Calculations on hexagonal Sc$_4$SbS$_3$ in P6$_3$/mmc with r²SCAN yield an intraband plasma frequency of 3.43 eV, an RMS Fermi velocity of 3.94 ×10⁵ m/s, a λ × ρ$_0$ of 17.8 ×10⁻¹⁶ Ω m², a minimum plasma frequency of 1.63 eV, a highest plasma frequency ω$_p$ in any direction of 4.04 eV and a best-axis ρλ of 13.1 ×10⁻¹⁶ Ω m². With r²SCAN, we obtain for orthorhombic Hf$_2$Fe$_2$Al in Cmmm a net magnetization of 0.46 T and a spin polarization P at the Fermi energy of -21 %. Calculations on SrMg2In4 in I4/mmm with r²SCAN yield an imaginary dielectric function ε$_2$ (interband only) at 0.5 eV of 93, an imaginary dielectric function ε$_2$ (interband only) at 0.75 eV of 67, an imaginary dielectric function ε$_2$ (interband only) at 1 eV of 50, an imaginary dielectric function ε$_2$ (interband only) at 1.25 eV of 34, an imaginary dielectric function ε$_2$ (interband only) at 1.5 eV of 28 and an imaginary dielectric function ε$_2$ (interband only) at 2 eV of 26. With r²SCAN, we obtain for orthorhombic YScPt$_4$Si$_2$ in Amm2 an intraband plasma frequency of 3.64 eV, an RMS Fermi velocity of 5.76 ×10⁵ m/s, a λ × ρ$_0$ of 22.7 ×10⁻¹⁶ Ω m², a minimum plasma frequency of 2.73 eV, a highest plasma frequency ω$_p$ in any direction of 4.83 eV and a best-axis ρλ of 13.4 ×10⁻¹⁶ Ω m². Calculations on triclinic C$_{12}$H$_{17}$NO$_5$S in P$\bar{1}$ with r²SCAN+rVV10 yield an EFG V$_{zz}$ (N) of -8.47 ×10²¹ V/m², a quadrupole asymmetry parameter for nitrogen of 0.37, a magnitude of e²qQ/h at the N site of 4.19 MHz, a highest zero-field quadrupole resonance frequency of the N nuclei of 3.53 MHz, an EFG V$_{zz}$ (S) of -1.53 ×10²¹ V/m² and a quadrupole asymmetry parameter for sulfur of 0.09. With r²SCAN+rVV10, we obtain for rhombohedral Ca$_7$SeBr$_{12}$ in R$\bar{3}$ an EFG V$_{zz}$ (Se) of -0.30 ×10²¹ V/m² and a quadrupole asymmetry parameter for selenium of 0.00. With HSE, we obtain for orthorhombic C$_{10}$H$_4$F$_2$O$_2$S in Pnma a calculated E$_g$ (direct) of 4.60 eV and a calculated E$_g$ (with SOC) of 4.33 eV. Calculations on Ta2TeS3 in Imm2 with r²SCAN+rVV10 yield a real part of the dielectric function at 633 nm of 7.0 and an imaginary part of the dielectric function at 633 nm of 2.1. With r²SCAN, we obtain for trigonal CaLaPt$_2$P$_2$ in P$\bar{3}$m1 a lightness (L*) of 66, an a* (CIELAB colour) of 4, a yellowness (b*) of 6 and a chroma in the CIE L*a*b* colour space of 7. With r²SCAN+rVV10, we obtain for monoclinic Rb$_3$Pu$_2$HfS$_6$ in C2/m a V/N of 26.7 Å³ per atom. With r²SCAN, we obtain for Ra2ThTiO6 in Fm-3m an EFG V$_{zz}$ (Ra) of 0.00 ×10²¹ V/m², an EFG V$_{zz}$ (Th) of 0.00 ×10²¹ V/m², an EFG V$_{zz}$ (Ti) of 0.00 ×10²¹ V/m², an EFG V$_{zz}$ (O) of -0.34 ×10²¹ V/m², a quadrupole asymmetry parameter for oxygen of 0.00 and a magnitude of e²qQ/h at the O site of 0.213 MHz. With r²SCAN+rVV10, we obtain for trigonal Li$_2$TeCl$_6$ in P$\bar{3}$1m a m$_e$* (∥ ab) of 1.4 m₀ and an electron effective mass along [001] of 2.5 m₀. With r²SCAN, we obtain for orthorhombic MgScAlO$_4$ in Imma an energy separation between the two highest valence bands of 0.05 eV. Calculations on monoclinic Pa$_2$Pu$_2$S$_7$ in Cm with r²SCAN yield an E above hull of 32 meV atom⁻¹, a cohesive energy per atom of 5.65 eV atom⁻¹ and a volumetric mass density of 8.04 g/cm^3. With r²SCAN+rVV10 shifted to the HSE06 gap, we obtain for orthorhombic Tl$_3$BrCl$_2$ in Immm a threshold energy for direct absorption of 1 per micrometer of 2.90 eV, a calculated offset of the absorption onset above the band gap of 0.03 eV, a threshold energy for direct absorption of 10 per micrometer of 3.88 eV, an absorption coefficient at 589 nm from direct transitions of 0.00 per μm and an ideal solar conversion efficiency of a 0.5 micron thick PV cell without phonon-assisted absorption of 5.5 %. With r²SCAN shifted to the HSE06 gap, we obtain for orthorhombic dilithium sulfate in Cmcm a threshold energy for direct absorption of 1 per micrometer of 9.36 eV, a calculated offset of the absorption onset above the band gap of 1.05 eV, a threshold energy for direct absorption of 10 per micrometer of 10.10 eV, an absorption coefficient at 589 nm from direct transitions of 0.00 per μm and an ideal solar conversion efficiency of a 0.5 micron thick PV cell without phonon-assisted absorption of 0.0 %. With r²SCAN, we obtain for tetragonal Ce$_4$AmN$_5$ in I4/mmm a 5d-projected local density of states at the Fermi level per eV per cerium atom of 0.27, a 4f-projected local density of states at the Fermi level per eV per cerium atom of 1.40, a 6d-projected local density of states at the Fermi level per eV per americium atom of 0.19, a 5f-projected local density of states at the Fermi level per eV per americium atom of 1.07 and a 2p-projected local density of states at the Fermi level per eV per nitrogen atom of 0.038. With r²SCAN+rVV10, we obtain for C9H14F6N3P in P-1 a V/N of 8.9 Å³ per atom. Calculations on rhombohedral Gd$_6$TcO$_{12}$ in R$\bar{3}$ with r²SCAN yield an effective density of states for holes at T = 300 K of 1e+21 per cm³, a spacing between the uppermost valence band and the next one of like spin of 0.84 eV and an energy separation between the spin-up and spin-down valence-band maxima of 0.92 eV. Calculations on Tl2Pb2USe6 in C2/m with r²SCAN+rVV10 yield an occupation n_6d per U atom of 2.9, an occupation n_5f per U atom of 2.8, an occupied U 5f band center relative to the valence band maximum of -0.79 eV, an occupation n_4p per Se atom of 4.4 and an occupied Se 4p band center relative to the valence band maximum of -1.64 eV. Calculations on YCo12B6 in R-3m with r²SCAN (remark: metallic, and in good metals electrons carry most of the heat) yield a bulk/shear modulus ratio of 1.83, a longitudinal sound velocity v$_L$ of 6.93 km s⁻¹, a transverse elastic wave velocity v$_t$ of 3.90 km s⁻¹, a v$_m$ of 4.34 km s⁻¹, a Debye characteristic temperature of 604 K and a theoretical minimum κ$_L$ of 1.8 W m⁻¹ K⁻¹. Experimentally, it has a Debye temperature of 580 K (calorimetric, specific heat). With r²SCAN, we obtain for monoclinic Hf$_4$Rh$_2$In$_5$ in P2/m a V/N of 20.8 Å³ per atom. Calculations on rhombohedral PaPuO$_4$ in R$\bar{3}$m with r²SCAN+U yield a calculated E$_g$ (direct) of 1.01 eV and a calculated E$_g$ (with SOC) of 0.62 eV. Calculations on Y2RuPt in P4/mmm with r²SCAN yield a B$_0$ of 122 GPa. With r²SCAN, we obtain for NaLi2AgS2 in Ibam an E above hull of 10 meV atom⁻¹, a cohesive energy per atom of 3.29 eV atom⁻¹ and a volumetric mass density of 3.05 g/cm^3. With r²SCAN, we obtain for CaSnF6 in P312 an average Ca Bader charge of 1.72 e, an average Sn Bader charge of 2.86 e and an average F Bader charge of -0.76 e. Calculations on 211 MAX phase Nb$_2$AlC with r²SCAN yield a 4d-projected local density of states at the Fermi level per eV per niobium atom of 0.68, a 3p-projected local density of states at the Fermi level per eV per aluminum atom of 0.094 and a 2p-projected local density of states at the Fermi level per eV per carbon atom of 0.063. With r²SCAN, we obtain for cubic MgIrPtAl in F$\bar{4}$3m a minimum iridium–aluminum bond distance d$_{min}$ of 2.64 angstrom, a minimum magnesium–iridium bond distance d$_{min}$ of 2.64 angstrom and a minimum magnesium–platinum bond distance d$_{min}$ of 2.64 angstrom. With r²SCAN, we obtain for Mg2TiPd8 in C2/m an intensity reflection coefficient at 450 nm of 64 %, an intensity reflection coefficient at 550 nm of 66 %, an intensity reflection coefficient at 633 nm of 66 % and an intensity reflection coefficient at 650 nm of 66 %. Calculations on Li2FeI4 in P-42m with r²SCAN+U+rVV10 yield a ⟨μ$_{spin}$(Fe)⟩ including induced moments of 4 Bohr magnetons. With r²SCAN, we obtain for monoclinic TaV$_2$N in C2/m a B$_0$ of 251 GPa. Calculations on triclinic C$_{38}$H$_{22}$Br$_2$N$_2$O$_6$Zn in P$\bar{1}$ with r²SCAN yield a r2SCAN band gap without spin-orbit coupling of 1.61 eV.